Simulation summary

zinc-blende AlAs (F-43m), Sn on Al's site / DFT-r2SCAN (remark: this charge state isn't settled) / d_min(Sn–As), q = 0: 2.64 Å / Sn off-site displacement, q = 0: 0.17 Å
monoclinic As2Te3, Sn on the Te site (SnTe), Wyckoff letter i, multiplicity 4, bonded to 3 As, mean bond length 2.80 Å / DFT-HSE06 / d_min(Sn–As), q = 0: 2.68 Å / Sn off-site displacement, q = 0: 0.14 Å / d_min(Sn–As), q = -1: 2.76 Å / Sn off-site displacement, q = -1: 0.28 Å / d_min(Sn–As), q = -2: 2.77 Å / Sn off-site displacement, q = -2: 0.36 Å